DFT results

GGA-PBEsol run on Ca2MnZnO2SeS (space group P3m1, No. 156) finished: formation energy = -1.79 eV per atom
GGA-PBEsol run on PdAuCu3In (space group P3m1, No. 156) finished: formation energy = -0.11 eV per atom
GGA-PBEsol run on LiAgAuTaTe4 (space group P222, No. 16) finished: formation energy = -0.31 eV per atom
r²SCAN run on AgLiAl2Te4 (space group I-4, No. 82) finished: formation energy = -0.65 eV per atom
GGA-PBEsol run on CoPdPt6Ni6 (space group Cm) finished: formation energy = 0.01 eV per atom
SevenNet-0 (machine-learned potential) run on Si4CSn3 (space group R3m, No. 160) finished: formation energy = 0.57 eV per atom
LAK run on Ga2Al2NSb3 (space group C2, No. 5) (remark: doubtful: it includes the strain energy of another functional's geometry) finished: formation energy = -0.23 eV per atom
r²SCAN run on Cr3Hf4 (space group I4/mmm, No. 139) finished: formation energy = 0.26 eV per atom
PET-MAD-S 1.6 (machine-learned potential) run on SnGe4C7 (space group P3m1, No. 156) finished: formation energy = 0.83 eV per atom
rSCAN run on Zn3SiGe2C3S3 (space group P31m, No. 157), ordered P31m structure with 33% unlike-atom pairs (remark: doubtful: it includes the strain energy of another functional's geometry) finished: formation energy = -0.12 eV per atom
PET-OMAD-S (machine-learned potential) run on ZrTa3Zn2 (space group Fmm2, No. 42) finished: formation energy = -0.01 eV per atom
r²SCAN run on cubic Heusler Mn3Ge (space group Fm-3m) (remark: doubtful) finished: formation energy = 0.02 eV per atom